YAuZn2Ga [I-4m2] was studied in PBEsol+SOC, where its electronic DOS in a window of about ±0.2 eV centered on the Fermi energy equals 0.486 states/eV per atom.
As4O7 [P-1] was studied in PBEsol0, where its calculated VBM–CBM gap equals 4.58 eV.
Within DFT (PBEsol), PdZn3 [P63/mmc] is found to have a formation energy per atom of -0.34 eV atom⁻¹.
EuGe2 [I4/mmm] was studied in r2SCAN meta-GGA, where its electronic DOS in a window of about ±0.2 eV centered on the Fermi energy equals 1.465 states/eV per atom, its Fermi velocity averaged over the Fermi surface equals 1.861 10⁵ m/s, its spin polarisation in the vicinity of the Fermi level equals 69.70 % and its highest spin moment of any atom equals 6.716 μ_B.
Within mBEEF, Ag3Cd2BiO6 [C2/m] ((010) in-plane biaxial strain of -3%, no out-of-plane cell relaxation) is found to have an electronic DOS in a window of about ±0.4 eV centered on the Fermi energy of 0.175 states/eV per atom, a total energy per atom referenced to zero strain of 25.99 meV atom⁻¹ and a mean in-plane stress σ∥ (positive = tensile) of -8.994 GPa.
NaInH4 [Cmcm] was studied in PET-MAD-S 1.6+D3(BJ) (machine-learned potential), where its average volume per atom equals 14.8 Å^3/atom.
Within HSE06 hybrid DFT, Sr2CrO2Cl2 [I4/mmm] (on the lattice of Sr2CoO2Cl2) is found to have a net spin moment of 0.57 μB/atom.
Within GW (G0W0@PBEsol), HfSiGe2O8 [Pmmm] is found to have a calculated VBM–CBM gap of 3.54 eV.
Within HSE06 hybrid DFT, La3YO6 [P3m1] (remark: without LO-TO splitting) is found to have an ω_max(Γ) of 549 cm⁻¹.
Within SevenNet-l3i5 (machine-learned potential), YPdAl2 [Cmcm] is found to have a minimum optical phonon frequency ω_min at the Γ point (imaginary modes negative) of 84.15 cm⁻¹.
Within optB88-vdW, HgZn2Te3 [Imm2] is found to have a calculated VBM–CBM gap of 0.20 eV.
BaCu2SiS3Se [P1] (in the BaCu2GeS3Se lattice) was studied in r2SCAN meta-GGA, where its minimum optical phonon frequency ω_min at the Γ point (imaginary modes negative) equals 31.32 cm⁻¹.
Within HSE06 hybrid DFT, La2AlTe [P4/mmm] (in the La2GaTe lattice) is found to have an electronic DOS in a window of about ±0.2 eV centered on the Fermi energy of 0.678 states/eV per atom and a Fermi velocity averaged over the Fermi surface of 3.393 10⁵ m/s.
Within vdW-DF3-opt1, VCoGe [P63/mmc] (remark: doubtful: the average over energy may be far from the value at the Fermi level itself, and can even change the other way) is found to have an electronic DOS in a window of about ±0.2 eV centered on the Fermi energy of 1.037 states/eV per atom.
MgAg2SnSe4 [P-42m] (ε_[001] = +1.5%, uniaxial) was studied in HSE06 hybrid DFT, where its calculated direct band gap equals 0.983 eV, its total energy per atom referenced to zero strain equals 0.547 meV atom⁻¹ and its σ_uniaxial (tensile > 0) equals 0.432 GPa.
Within HSE06 hybrid DFT, Ba5MgS6 [C2/m] is found to have a calculated direct band gap of 3.299 eV.